Simulation summary

PET-OMat-S (machine-learned potential) gives Ca2RbCsAs2 (space group P4mm, #99) an energy of formation of -0.85 eV/atom. GGA-PBEsol gives InAgZr2 (space group Cmmm, #65) a phonon-limited resistivity at 300 K of 21.2 μΩ cm. r²SCAN gives HfIn2N3 (space group P-3m1, #164) a density of states within about 0.2 eV of the Fermi level of 0.286 states/eV per atom. PBEsol+D3(BJ) predicts that Mg3CdSTe3 (space group R3m) (remark: without LO-TO splitting) has a top optical phonon of 323 cm-1. BLYP gives Cu2NiRh (space group Pmm2, #25) a density of states within about 0.2 eV of the Fermi level of 1.091 states/eV per atom, a mean Fermi velocity of 2.422 10⁵ m/s, a spin polarisation near the Fermi level of -42.32 % and a largest spin moment on one atom of 0.623 μB. DD-RSH-CAM gives InAl3P2As2 (space group P-4m2) (+1% uniaxial strain along [110]) a calculated smallest direct gap of 2.014 eV. GGA-PBEsol predicts that Li2SiSSe2 (space group Imm2) has a hole mass (harmonic mean over directions) of 0.710 m_e. DFT-LDA gives KNaCdS2 (space group I-4m2) a bulk modulus of 32 GPa. r2SCAN-L gives Ti2C (space group P-3m1) a density of states within about 0.2 eV of the Fermi level of 0.776 states/eV per atom. GGA-PBEsol gives Cu3Ni2Sr (space group P6/mmm, #191) (lattice fixed to that of SrNi2Zn3) a net moment of 0.00 μB/atom. HISS gives GaIr2ZrY (space group F222, #22) a calculated band gap of 0.00 eV. DFT-LDA predicts that PbGaIO6 (space group P312, #149) (+1% biaxial (0001) strain at constant perpendicular cell length) has a calculated band gap of 1.63 eV. HISS gives SrAg2AlGe (space group Imm2) a density of states within about 0.2 eV of the Fermi level of 0.336 states/eV per atom. r²SCAN gives Sn2ScY (space group Amm2, #38) an energy of formation of -0.75 eV/atom. vdW-DF3-opt2 predicts that TaH (space group Cccm) has an energy of formation of -0.19 eV/atom. HSE gives CaCs2H2F2 (space group I4/mmm, #139) a volume of 23.0 Å³/atom. GGA-PBEsol predicts that AuMg5 (space group P-62m) (remark: without LO-TO splitting) has a top optical phonon of 294 cm-1. HSE gives calcium fluorosilicate (space group Fm-3m, #225) a Poisson's ratio (Hill average) of 0.312, a longitudinal speed of sound in a polycrystal of 6.489 km/s, a transverse speed of sound in a polycrystal of 3.395 km/s and an elastic Debye temperature of 454.9 K. In the lab, CaSe (Fm-3m) shows a density of 3.82 g/cm³. r²SCAN gives CaSe (space group F-43m) a lattice constant a of 6.570 Å, a density of 2.789 g/cm³, a mean distance to the nearest neighbour of 2.845 Å and a mean distance from Ca to its 4 nearest neighbours of 2.845 Å. r²SCAN gives SnScIO6 (space group P312, #149) (remark: without LO-TO splitting) a top optical phonon of 649 cm-1. GGA-PBEsol predicts that WTaMo4 (space group Cmmm) has a bulk modulus of 278 GPa. PET-OMat-S (machine-learned potential) predicts that Cu3K2CsAs2 (space group R-3m, #166) has an elastic Debye temperature of 178.3 K. GGA-PBEsol predicts that Cd2HgZnTe4 (space group Amm2) has an energy of formation of -0.31 eV/atom. r²SCAN gives CuRbO (space group I4/mmm, #139) a lowest optical phonon at the zone centre (negative if imaginary) of 49.02 cm⁻¹, a mean electronic relative permittivity of 3.594 and a long-wavelength refractive index (mean over directions) of 1.896.